3C-SiC (F-43m) with Te on 1.56% of the C sites (7.6×10²⁰ cm⁻³), periodic array of neutral dopants, at the undoped r2SCAN lattice, no spin-orbit coupling; LAK on r2SCAN geometries (remark: the same calculation in HSE06 missed its lab check); theoretical change in the band gap (undoped host with as many electrons in jellium): -0.051 eV; optical effective mass (undoped host with as many electrons in jellium): 0.377 m_e; unscreened plasma energy (undoped host with as many electrons in jellium): 2.35 eV
SiGe (F-43m) with In on 1.56% of the Si sites (3.7×10²⁰ cm⁻³), ordered alloy, periodic array of neutral dopants, at the undoped r2SCAN lattice, no spin-orbit coupling; TASK on r2SCAN geometries (remark: the same calculation in HSE06 missed its lab check); theoretical change in the band gap (undoped host with as many holes in jellium): 0.009 eV; optical effective mass (undoped host with as many holes in jellium): 0.273 m_e; unscreened plasma energy (undoped host with as many holes in jellium): 1.36 eV
1.3×10²¹ cm⁻³ P-doped SiC (polytype 4H, P63mc, C-site dopant fraction 2.78%), periodic supercell, dopant charge state q = 0, h site next to 4 Si, undoped r2SCAN cell parameters, site point group 3m, SOC not included; HSE06 on r2SCAN geometries (remark: this method missed its lab check; another form is close in energy, and other methods may prefer it); theoretical change in the band gap (undoped host with as many electrons in jellium): -0.046 eV; optical effective mass (undoped host with as many electrons in jellium): 0.427 m_e; unscreened plasma energy (undoped host with as many electrons in jellium): 2.08 eV
Sn-substituted R3m InGaZnO4 (In-site fraction 4%, dopant density 4.9×10²⁰ cm⁻³), crystalline, Ga and Zn in distinct layers, ordered neutral dopants, lattice constants fixed at pristine r2SCAN values, SOC neglected; TASK on r2SCAN geometries (remark: the same calculation in HSE06 missed its lab check); theoretical change in the band gap (undoped host with as many electrons in jellium): -0.011 eV; rise of the absorption edge (undoped host with as many electrons in jellium): 0.714 eV; optical effective mass (undoped host with as many electrons in jellium): 0.367 m_e; unscreened plasma energy (undoped host with as many electrons in jellium): 1.36 eV
P-doped 3C-SiC (F-43m, 4.5×10²⁰ cm⁻³, 0.926% of C sites substituted), neutral dopants in a periodic supercell, undoped r2SCAN lattice parameters, without SOC; TASK on r2SCAN geometries (remark: the same calculation in HSE06 missed its lab check); theoretical change in the band gap (undoped host with as many electrons in jellium): -0.014 eV; optical effective mass (undoped host with as many electrons in jellium): 0.308 m_e; unscreened plasma energy (undoped host with as many electrons in jellium): 1.42 eV
Ge (Fd-3m) with In on 0.463% of the Ge sites (2.0×10²⁰ cm⁻³), periodic array of neutral dopants, at the undoped r2SCAN lattice, no spin-orbit coupling, conduction band edge taken at L; LAK on r2SCAN geometries (remark: the same calculation in HSE06 missed its lab check); theoretical change in the band gap (undoped host with as many holes in jellium): 0.001 eV; rise of the absorption edge (undoped host with as many holes in jellium): 0.282 eV; optical effective mass (undoped host with as many holes in jellium): 0.268 m_e; unscreened plasma energy (undoped host with as many holes in jellium): 1.02 eV
4H-SiC (P63mc) with As on 6.25% of the Si sites (3.0×10²¹ cm⁻³), periodic array of neutral dopants, site beside 4 C (quasi-cubic), at the undoped r2SCAN lattice, site symmetry 3m, no spin-orbit coupling; LAK on r2SCAN geometries (remark: the same calculation in HSE06 missed its lab check; another form is close in energy, and other methods may prefer it); theoretical change in the band gap (undoped host with as many electrons in jellium): -0.080 eV; optical effective mass (undoped host with as many electrons in jellium): 0.517 m_e; unscreened plasma energy (undoped host with as many electrons in jellium): 2.84 eV
hexagonal 2H-MoSe2 (P63/mmc) with Mo sites 2% occupied by Nb (3.2×10²⁰ dopants/cm³), bulk layered structure, periodically repeated neutral impurities, r2SCAN+rVV10 lattice of the pure host, spin-orbit coupling not included; r2SCAN on r2SCAN+rVV10 geometries (remark: the same calculation in HSE06 missed its lab check); theoretical change in the band gap (undoped host with as many holes in jellium): 0.004 eV; optical effective mass (undoped host with as many holes in jellium): 0.963 m_e; unscreened plasma energy (undoped host with as many holes in jellium): 0.680 eV